Computed values

Task: estimate the ωB97M-V//ωB97X-D3(BJ) result for gaseous FeBr2(CO)⁺ (cation of: dibromo(carbonyl)iron).
Answer: ground-state multiplicity 6

Q: What does ωB97M-V//ωB97X-D3(BJ) give for gaseous InMe(vinyl)⁻ (anion of: methyl(vinyl)indium)?
A: The ground-state multiplicity is 1.

Q: What does ωB97M-V//ωB97X-D3(BJ) give for gaseous TiH2⁺ (rearranged, cation of: titanium dihydride)?
A: The ground-state multiplicity is 4.

Task: estimate the ωB97M-V//ωB97X-D3(BJ) result for gaseous TiOF⁻ (anion of: fluorooxotitanium) (remark: a ground state's spin is unsure).
Answer: ground-state multiplicity 3